At the DFT-LDA level, In2Ga3As3Bi2 (space group No. 160) shows a V/N of 27.5 Å³/atom.

According to r2SCAN meta-GGA, a sheet of BiSbSeTe2 has an electron affinity of 4.30 eV.

At the PBE+D3(BJ) level, VSnS2Se2 (space group P3m1) (+2% biaxial strain in the (0001) plane) shows an electronic DOS in a window of about ±0.2 eV centered on the Fermi energy of 0.481 states/eV per atom, a spin polarization P close to the Fermi level of 80.07 %, a maximum site-projected spin moment of 1.262 μ_B, an energy difference ΔE with respect to the unstrained lattice of 6.876 meV/atom and a mean in-plane normal stress in the tension-positive convention of 2.342 GPa.

At the r2SCAN meta-GGA level, YFe2B2 (space group I4/mmm) (-4.5% biaxial strain in the (100) plane) shows an electronic DOS in a window of about ±0.2 eV centered on the Fermi energy of 0.540 states/eV per atom, a spin polarization P close to the Fermi level of -49.32 % and a maximum site-projected spin moment of 1.087 μ_B.